monoclinic K2PbSn2Se4 in C2/m was studied in DFT-HSE06, where its shortest distance between two atoms equals 2.640 Å.
Within DFT-r2SCAN, monoclinic Sc3GeTe2 in C2/c is found to have a shortest distance between two atoms of 2.719 Å.
Within DFT-r2SCAN, monoclinic YBiO4 in P2/c is found to have a shortest distance between two atoms of 2.028 Å.
monoclinic HgGa2Se2 in C2/m was studied in DFT-PBEsol, where its shortest distance between two atoms equals 2.426 Å.
monoclinic CuIrS2 in C2/m was studied in DFT-HSE06, where its shortest distance between two atoms equals 2.195 Å.
Within DFT-HSE06, Sr2Sn3O8 in C2/m is found to have a shortest distance between two atoms of 2.044 Å.
Within DFT-r2SCAN, monoclinic Pb5HgTe6 in C2/m is found to have a shortest distance between two atoms of 3.127 Å.
Na3ErCl6 in P21/c was studied in DFT-PBEsol, where its shortest distance between two atoms equals 2.586 Å.
Within DFT-r2SCAN, monoclinic ZrTa8Nb2 in C2/m is found to have a shortest distance between two atoms of 2.806 Å.
Sr6GeN2 in C2/m was studied in DFT-r2SCAN, where its shortest distance between two atoms equals 2.529 Å.
monoclinic niobium diphosphide in C2/m was studied in DFT-r2SCAN, where its shortest distance between two atoms equals 2.191 Å.
monoclinic Ga5Al7 in C2/m was studied in DFT-r2SCAN, where its shortest distance between two atoms equals 2.807 Å.
SrPt2In2 in C2/m was studied in DFT-r2SCAN, where its shortest distance between two atoms equals 2.722 Å.
the (1 0 0) tetragonal HfWO4 surface in P4/nmm (slab thickness = 7.1 Å) was studied in DFT-r2SCAN (remark: doubtful: the cells may differ in a second way, such as a distortion that only some of them made, so their differences needn't come from the stated change), where its shortest distance between two atoms equals 1.960 Å.
Within DFT-PBEsol, monoclinic Mn5Fe2 in C2/c is found to have a shortest distance between two atoms of 2.362 Å.
monoclinic Sr4BiBr5 in C2/m was studied in DFT-HSE06, where its shortest distance between two atoms equals 3.068 Å.